First-principles data

CaO₂V (I4₁/amd)
functional: r2SCAN with the gap of HSE06, with independent particles
optical constant k of the film at 193 nm: 0.31
193 nm refractive index (RI) of the film: 2.20

Ag₆MgSn (P-6m2)
functional: r2SCAN+rVV10
net spin moment: 0.00 Bohr magnetons per atom

Cu2InAlS4 (I-4)
functional: DFT-r2SCAN
calculated density: 4.18 g/cm3
signed distance to the hull of all other phases (positive above): 5 meV atom⁻¹
atomisation energy per atom: 4.00 eV/atom

N₂WY (Pnma), (112)-oriented surface
functional: r2SCAN+rVV10
surface energy: 2.15 J/m²